ZnIn2S4 (P63mc) (-2% uniaxial strain along [1-100]) was studied in optB88-vdW, where its energy relative to the unstrained cell equals 1.909 meV/atom and its uniaxial stress, positive in tension equals -1.355 GPa.
TaNbS2F4 (P4/mmm) (-2% [100] uniaxial strain) was studied in DFT (PBEsol), where its lattice constant c equals 9.354 Å, its density equals 4.563 g/cm³, its mean distance to the nearest neighbour equals 2.080 Å, its shortest distance from Nb to its first shell of neighbours equals 1.985 Å, its longest distance from Nb to its first shell of neighbours equals 2.028 Å and its mean transverse strain equals 0.119 %.
Mg4GeSiO8 (P3m1) (on the lattice of Mg4SnSiO8) was studied in r2SCAN meta-GGA, where its mean distance to the nearest neighbour equals 1.825 Å and its mean distance from the Ge site to its 4 nearest neighbours equals 1.782 Å.
Within SevenNet-0 (machine-learned potential), WPtGe (P-62m) is found to have a lowest optical phonon at the zone centre (negative if imaginary) of -116.3 cm⁻¹.